HISS + transition-state theory with r2SCAN prefactors run on V_O in low-density a-InGaZnO₄ (5.24 g/cm³), 168-atom sample no. 5 (remark: a learned potential made the glass; not checked against measurements; the highest saddle's energy is only estimated; corrected for the glass's own relaxation) finished: log₁₀(D / cm² s⁻¹) in charge state +2 at 100 °C = -30.2, log₁₀(D / cm² s⁻¹) in charge state +2 at 200 °C = -23.8, log₁₀(D / cm² s⁻¹) in charge state +2 at 300 °C = -19.6, log₁₀(D / cm² s⁻¹) in charge state +2 at 400 °C = -16.7
DD-PBE0 + transition-state theory with r2SCAN prefactors run on H at an interstitial site in amorphous In-Zn oxide (In:Zn = 1:2 at. ratio), 156-atom sample no. 6 (remark: a learned potential made the glass; the activation energy is too high, to judge by measurements) finished: log₁₀(D / cm² s⁻¹) in charge state +1 at 100 °C = -17.5, log₁₀(D / cm² s⁻¹) in charge state +1 at 200 °C = -13.9, log₁₀(D / cm² s⁻¹) in charge state +1 at 300 °C = -11.6, log₁₀(D / cm² s⁻¹) in charge state +1 at 400 °C = -9.9